First-principles data

When N,N'-dimethyl-2,4-pentanediimine (enamine) adsorbed on α-cristobalite SiO2(101) with 4.9 single silanols per nm² (coverage 0.61 per nm², intact) is calculated with r2SCAN+rVV10 (remark: at best metastable, as a reacted form is lower in r2SCAN+rVV10), the E_def,surf is 0.33 eV, the deformation energy of the adsorbate is 0.13 eV, the interaction energy (E_int) of the distorted fragments, adsorbate and surface is -1.63 eV and the E_c^nl contribution to E_ads is -0.40 eV.

We ran r2SCAN+rVV10 on the C2H6/monoclinic HfO2(-111) adsorption system, bare surface (0.76 intact molecules per nm²) and found that its E_def,surf is 0.03 eV, its deformation energy of the adsorbate is 0.04 eV, its interaction energy (E_int) of the distorted fragments, adsorbate and surface is -0.50 eV and its E_c^nl contribution to E_ads is -0.23 eV.

When MeSO3H adsorbed on Si(100)-(2×1), with one OH and one H on each dimer, and every OH on the same side of the row (0.85 intact molecules per nm²) is calculated with r2SCAN+rVV10 (remark: at best metastable, as a reacted form is lower in r2SCAN+rVV10), the E_def,surf is 0.21 eV, the deformation energy of the adsorbate is 0.24 eV, the interaction energy (E_int) of the distorted fragments, adsorbate and surface is -1.40 eV and the E_c^nl contribution to E_ads is -0.24 eV.

We ran r2SCAN+rVV10 on SiH2 on clean TiN(100) (0.86 intact molecules per nm²) and found that its E_def,surf is 0.26 eV, its deformation energy of the adsorbate is 0.07 eV, its interaction energy (E_int) of the distorted fragments, adsorbate and surface is -3.42 eV, its E_c^nl contribution to E_ads is -0.23 eV, its change in zero-point vibrational energy on adsorption is 0.14 eV and its highest adsorbate harmonic frequency is 1640 cm⁻¹.

We ran r2SCAN+rVV10 on NH3 on clean α-Al2O3(0001) (0.73 intact molecules per nm²) and found that its E_def,surf is 0.28 eV, its deformation energy of the adsorbate is 0.01 eV, its interaction energy (E_int) of the distorted fragments, adsorbate and surface is -2.12 eV, its E_c^nl contribution to E_ads is -0.11 eV, its change in zero-point vibrational energy on adsorption is 0.12 eV and its highest adsorbate harmonic frequency is 3567 cm⁻¹.

When MoCl5 on the bare p(2×2)-reconstructed Ge(100) surface with buckled dimers (0.78 intact molecules per nm²) is calculated with r2SCAN+rVV10, the E_def,surf is 1.24 eV, the deformation energy of the adsorbate is 2.02 eV, the interaction energy (E_int) of the distorted fragments, adsorbate and surface is -6.61 eV, the E_c^nl contribution to E_ads is -0.54 eV, the change in zero-point vibrational energy on adsorption is 0.01 eV and the highest adsorbate harmonic frequency is 391 cm⁻¹.

We ran r2SCAN+rVV10 on Hf(NMe2)4 adsorbed on Ir(111), with a quarter layer of O in fcc hollows (2×2) (0.98 intact molecules per nm²) and found that its E_def,surf is 0.74 eV, its deformation energy of the adsorbate is 3.18 eV, its interaction energy (E_int) of the distorted fragments, adsorbate and surface is -7.67 eV and its E_c^nl contribution to E_ads is -1.53 eV.

We ran r2SCAN+rVV10 on SiH2(NEt2)2 adsorbed on bare anatase TiO2(101) (coverage 0.52 per nm², intact) (remark: partly dissociated, with a bond stretched by over 18%; at best metastable, as a reacted form is lower in r2SCAN+rVV10) and found that its E_def,surf is 2.26 eV, its deformation energy of the adsorbate is 4.31 eV, its interaction energy (E_int) of the distorted fragments, adsorbate and surface is -7.90 eV and its E_c^nl contribution to E_ads is -0.85 eV.